AlPtAuMg in F-43m, #216 by r2SCAN+SOC (remark: doubtful: it includes the strain energy of another functional's geometry) -> heat of formation -0.7 eV atom⁻¹
InCu₂Eu₂ in Immm, #71 by PBEsol+SOC -> net spin moment 2.8 μ_B/atom